First-principles data

compound & symmetry & case & method & remark & shortest Ag–F bond length, q = 0 [Å] & distance of the Ag atom from the lattice site, charge 0 [Å] & shortest Ag–F bond length, q = -1 [Å] & distance of the Ag atom from the lattice site, charge -1 [Å] & shortest Ag–F bond length, q = -3 [Å] & distance of the Ag atom from the lattice site, charge -3 [Å] \\
\hline
CaF2 & Fm-3m & Ag on Ca's site & DD-RSH-CAM & this charge state isn't settled & 2.16 & 0.00 & 2.53 & 0.00 & 2.81 & 0.90 \\